Simulation summary

| Crystal | Symmetry | Method | Directionally averaged hole effective mass (harmonic mean) [m_0] |
|---|---|---|---|
| hexagonal Ba$_3$As$_2$Bi | P$\bar{6}$2m | rMS-RPBEl | 0.695 |